First-principles data

rev-vdW-DF2 gives a 2D slab of SnMoSe3Te (No. 6) (layer number N = 1) (remark: doubtful) a workfunction of 5.5 eV.
optPBE-vdW predicts that BiTeS (No. 12) has an atomic volume of 32 Å³/atom.
hybrid DFT (HSE06) gives substitutional Lu on the La site in LaRuFeP2 (No. 119) (substitution level 1/5) a substitutional energy of 0.6 eV.
hybrid DFT (HSE06) predicts that HfTiS2 (No. 44) has a N(E) within ~0.4 eV of EF of 0.100 states/eV per atom.
DFT (r2SCAN) predicts that a neutral Au-on-Cs antisite in CsK3Au2Sb2 (Pm) (32-atom cell) has an average nearest-neighbor outward relaxation at the defect site of -0.234 Å and a max. displacement of host atoms of 1.422 Å.
DFT (r2SCAN) gives a neutral Sn interstitial in HfSn3S7Se (R3m) (24-atom cell, from the pure elements) a formation enthalpy of 0.1 eV.
WC predicts that substitutional Pb on the Sb site in SrCaSb (No. 139) (substitution level 1/10) has a computed energy separation between the highest filled and lowest empty states of 0.000 eV.
hybrid DFT (HSE06) gives the cupric sulfate (101) surface (No. 112) (film 3.9 angstroms in thickness) a magnetization M of 0.2 μ_B/atom.
DFT (r2SCAN) gives the Ga5NAs4 (100) surface (No. 44) (film 7.7 angstroms in thickness) an E_vac − E_VBM of 5.5 eV.
DFT (LDA) gives Ni4AlGe (No. 26) a N(E) within ~0.4 eV of EF of 0.533 states/eV per atom.
DFT (PBEsol) predicts that the Mg2MnGaN4 (110) surface (No. 31) (film 8.5 angstroms in thickness) has a maximum spin magnetic moment on a single atom of 1.560 μB.
hybrid DFT (HSE06) predicts that Sc2Ga3AlN6 (No. 65) has an E_form of -0.9 eV atom⁻¹.
DFT (PBEsol) predicts that Nb2MoZn (No. 123) has an E_form of -0.1 eV atom⁻¹.
DFT (r2SCAN) gives the Ga3Al2P2Sb3 (11-20) surface (No. 160) (film 4.1 angstroms in thickness) a mean NN distance of 2.420 Å, a geometric slab thickness excluding atomic radii of 2.971 Å and a shortest nearest-neighbor distance of 2.289 Å.
r2SCAN+D3(BJ) predicts that HfTi3Br10I2 (Cm) (remark: doubtful) has an atomic volume of 31 Å³/atom.
hybrid DFT (HSE06) predicts that Ta2W2Ru (No. 139) has a N(E) within ~0.4 eV of EF of 0.506 states/eV per atom.
HSEsol predicts that substitutional Bi on the Sb site (next to 2 Sb and 4 Sn) in SnSb3 (No. 25) (substitution level 1/24) (remark: doubtful: the cells may differ in a second way, such as a distortion that only some of them made, so their differences needn't come from the stated change) has a N(E) within ~0.4 eV of EF of 0.404 states/eV per atom.
DFT (PBEsol) gives Mo2MnV2Co (No. 12) an atomic volume of 13 Å³/atom.
PET-OMAD-S (machine-learned potential) gives a neutral Ge vacancy in Ti6IrGe2 (P-62m) (27-atom cell, from the pure elements) a formation enthalpy of 3.5 eV.
HSE06+D3 gives a 2D slab of TaSe2H (No. 160) (3 layers thick) (remark: doubtful) an electron affinity of 3.5 eV.
DFT (PBEsol) gives Li4ZnCdGe2S8 (No. 38) (remark: doubtful: it relaxed to a cell whose proportions differ from the given one's by over 8%) an effective mass of electrons of 0.29 mₑ.
DFT (PBEsol) predicts that the Ru3Al2B2 (100) surface (No. 65) (film 7.6 angstroms in thickness) has a surface energy of 3.0 J m-2.
DFT (r2SCAN) gives the Zr2SbP (11-20) surface (No. 194) (film 9.5 angstroms in thickness) a surface energy of 1.6 J m-2.
r2SCAN+rVV10 predicts that V4CrMn (P4/mmm) has a N(E) within ~0.4 eV of EF of 0.847 states/eV per atom.